- α-K3NiO2, neutral vacancy on the Ni sublattice, 24-atom cell: r2SCAN net magnetic moment of the simulation cell (spin only) 4 μ_B, maximum site-projected spin moment 1.039 μ_B
- ordered Cd0.2Zn0.8O (space group I-4), O-site P (next to 1 Cd and 3 Zn), 1 in 15: PBEsol net magnetic moment of the simulation cell (spin only) 1 μ_B, maximum site-projected spin moment 0.276 μ_B
- ordered Cs0.5K1.5AuSb (space group Pm), neutral vacancy on the Cs sublattice, 32-atom cell: r2SCAN+rVV10 net magnetic moment of the simulation cell (spin only) 1 μ_B, maximum site-projected spin moment 0.074 μ_B
- sodium thallium indium sulfide Na2TlInS4 (space group P2/m), Tl-site Cd, 1 in 4: PBEsol net magnetic moment of the simulation cell (spin only) 0.960 μ_B, maximum site-projected spin moment 0.086 μ_B
- Cs2LiPO4 (space group Cmc21), Pt substituting for Li, 1 in 4: AM05 net magnetic moment of the simulation cell (spin only) 1 μ_B, maximum site-projected spin moment 0.619 μ_B
- scandium aluminum nitride ScAl5N6 (space group P31m), neutral vacancy on the Al sublattice (site 2 of 2), 36-atom cell: PBEsol net magnetic moment of the simulation cell (spin only) 3 μ_B, maximum site-projected spin moment 0.510 μ_B
- gadolinium tin oxide GdSnO (space group P4/nmm), O-site Cl, 1 in 8: PBEsol (remark: doubtful) net magnetic moment of the simulation cell (spin only) 55.74 μ_B
- GeS2 (space group P42/nmc), Bi substituting for S, 1 in 16: r2SCAN+D3(BJ) (remark: doubtful: the moment doesn't fit the electron count, so bands are partly filled on this k-mesh) net magnetic moment of the simulation cell (spin only) 0.556 μ_B, maximum site-projected spin moment 0.199 μ_B
- yttrium lutetium fluoride YLuF6 (space group Fm-3m), neutral Y self-interstitial, 32-atom cell: PBEsol net magnetic moment of the simulation cell (spin only) 1 μ_B, maximum site-projected spin moment 0.213 μ_B
- intermetallic SrAu4Sn (space group F-43m), Au-site Ni, 1 in 16: LDA (remark: doubtful: the moment doesn't fit the electron count, so bands are partly filled on this k-mesh) net magnetic moment of the simulation cell (spin only) 0.586 μ_B, maximum site-projected spin moment 0.159 μ_B
- barium hafnium sulfide Ba4Hf3S10 (space group I4/mmm), Hf-site Bi (site 2 of 2), 1 in 6: LDA (remark: doubtful) net magnetic moment of the simulation cell (spin only) 0.484 μ_B, maximum site-projected spin moment 0.040 μ_B
- In2S2Se, Se-site Sb in a sheet, 11.1% Sb: r2SCAN (remark: doubtful) net magnetic moment of the simulation cell (spin only) 1 μ_B
- L12 FePd3, Pd-site Ca, 1 in 24: PBEsol (remark: doubtful) net magnetic moment of the simulation cell (spin only) 32.23 μ_B
- chromium arsenide CrAs2 (space group Pnn2), neutral Cr-on-As antisite, 36-atom cell: PBEsol net magnetic moment of the simulation cell (spin only) 0.927 μ_B, maximum site-projected spin moment 2.261 μ_B
- calcium aluminum oxide Ca2Al2O5 (space group Fmmm), Al-site Zn (4-fold site), 1 in 8: HSE06 (remark: doubtful) net magnetic moment of the simulation cell (spin only) 0.500 μ_B, maximum site-projected spin moment 0.121 μ_B
- TaO2F (space group Imma), Ti substituting for Ta, 1 in 8: r2SCAN net magnetic moment of the simulation cell (spin only) 1 μ_B, maximum site-projected spin moment 0.199 μ_B